Simulation summary

HSE06 gives GaMnV (I4mm) a volume of 12.4 Å³/atom.
rev-vdW-DF2 gives AlPdRhZr (F-43m) (remark: doubtful: it includes the strain energy of another functional's geometry) a formation energy of -0.83 eV/atom.
rev-vdW-DF2 gives AgCd3Ba2 (R-3m) a volume of 29.8 Å³/atom.
HISS predicts that ordered MgSe0.4Te0.6 (I-4m2) has a bulk modulus of 43 GPa.